First-principles data

- SbS₂ in C2/m, monoclinic, 2D sheet, 1 layer thick: rVV10 theoretical smallest direct gap 1.568 eV
- MgCd₂SSe₂(100) slab in Immm, orthorhombic, d_slab = 7.8 Å: HSEsol theoretical smallest direct gap 1.246 eV
- AgInSnSe₄ in Imma, orthorhombic: r2SCAN formation energy -0.48 eV per atom
- Hf₃ZrTi₂N₆ in P4/mmm, tetragonal, neutral zirconium-on-titanium antisite, supercell size: 48 atoms: r2SCAN mean outward shift of the defect site's first shell of neighbours 0.053 Å, largest shift of a host atom 0.062 Å
- Ta₄FeZn in P4/mcc, tetragonal: PET-OMat-S (machine-learned potential) elastic constant C44 70.46 GPa, Poisson's ratio (Hill average) 0.346, longitudinal speed of sound in a polycrystal 4.274 km/s, transverse speed of sound in a polycrystal 2.075 km/s, elastic Debye temperature 273.5 K
- Cd₆S₅Se in R3, rhombohedral, zinc incorporated on the cadmium sublattice (site 1 of 4), on 1 of 12 sublattice sites: HSE06 (remark: doubtful: it includes the strain energy of another functional's geometry) substitution energy -0.27 eV
- SmTl₉Te₆ in I4/m, tetragonal: HSE06 density of states within about 0.4 eV of the Fermi level 0.458 states/eV per atom, spin polarisation near the Fermi level 32.93 %, largest spin moment on one atom 5.754 μB
- ordered Zn₀.₅Cd₀.₅As₂ in F222, orthorhombic: PBEsol bulk modulus 50 GPa
- InGa3Al3Sb7 in P1, neutral Ga vacancy (site 2 of 3), 28-atom cell: N12 theoretical gap between filled and empty levels 0.000 eV
- CrRh₃ in P6̄m2, hexagonal: HSE06 theoretical band gap 0.00 eV
- SrCaSeS3 in Aem2: mBEEF volume 24.1 Å³ per atom
- TaVB₄(112̄0) slab in P6/mmm, hexagonal, d_slab = 4.6 Å: r2SCAN work function 5.30 eV
- BeSiSb2 in I-42d, Al substituting for Si, 1 in 8: HSE06 theoretical widest gap near the Fermi level 0.841 eV, theoretical gap between filled and empty levels 0.000 eV
- MnAl12 in Im-3: PBEsol density of states within about 0.4 eV of the Fermi level 0.304 states/eV per atom
- C15 TiCo₂ in Fd3̄m, cubic, magnesium incorporated on the cobalt sublattice, on 1 of 16 sublattice sites: r2SCAN+rVV10 substitution energy 1.54 eV
- L21 Zr₂TiAl, yttrium incorporated on the zirconium sublattice, on 1 of 16 sublattice sites: PBEsol+DMFT largest lasting moment of a d shell in the paramagnet 1.333 μB, largest instantaneous moment of a d shell 1.987 μB
- Ta4AlC3 in P63/mmc, Cd substituting for Al, 25% Cd: PBEsol density of states within about 0.4 eV of the Fermi level 0.284 states/eV per atom
- Ag4AlGa3Te8 in P1: r2SCAN volume 30.0 Å³ per atom
- B2 IrAl, nickel incorporated on the iridium sublattice, on 1 of 16 sublattice sites: r2SCAN-L (remark: doubtful) density of states within about 0.4 eV of the Fermi level 0.299 states/eV per atom
- HfAuIn(001) slab in Cmcm, orthorhombic, d_slab = 8.4 Å: mBEEF density of states within about 0.2 eV of the Fermi level 0.514 states/eV per atom
- La₄Cu₃S₄O₄ in Fmm2, orthorhombic, neutral copper vacancy (site 1 of 2), supercell size: 30 atoms: HSE06 density of states within about 0.4 eV of the Fermi level 0.328 states/eV per atom
- D022 NbPd₃, rhenium incorporated on the niobium sublattice, on 1 of 9 sublattice sites: PBEsol density of states within about 0.4 eV of the Fermi level 0.544 states/eV per atom
- ZrV₄W in F4̄3m, cubic, neutral vanadium-on-tungsten antisite, supercell size: 24 atoms: revTPSS density of states within about 0.4 eV of the Fermi level 1.409 states/eV per atom
- MgBeSn₂P₄ in I4̄, tetragonal: PBEsol formation energy -0.24 eV per atom